compound & symmetry & system & theory & remark & ρ_0λ along c [10⁻¹⁶ Ω m²] \\
\hline
AlB2-type titanium diboride & P6/mmm & - & DFT-PBEsol & - & 26.98 \\
tetragonal BaCa2Al & P4/mmm & on the lattice of BaCa2Mg & DFT-r2SCAN & - & 16.41 \\
tetragonal SrZn2SnGe & I4mm & - & DFT-r2SCAN & - & 40.40 \\
trigonal HfPd2P2 & P-3m1 & - & DFT-r2SCAN & - & 8.373 \\
tetragonal MgMoAu2 & P4/mmm & on the lattice of MgMoIr2 & DFT-PBEsol & - & 24.32 \\
ScCo2BSi & I4mm & - & DFT-r2SCAN & - & 7.711 \\
tetragonal NiAu3 & P4/mmm & - & DFT-PBEsol & - & 10.07 \\
tetragonal Cu2Si & P4/nmm & on the lattice of Ni2Si & DFT-r2SCAN & - & 10.41 \\
tetragonal MgCoB & P4/nmm & - & DFT-r2SCAN & - & 27.84 \\
rhombohedral Mg2AuAl3 & R-3m & - & DFT-PBEsol & doubtful & 10.54 \\
tetragonal CaRuNiSi2 & I-4m2 & - & DFT-r2SCAN & - & 13.53 \\
tetragonal SrZn2 & P4/nmm & - & DFT-r2SCAN & doubtful: two programs disagree under PBEsol & 49.60 \\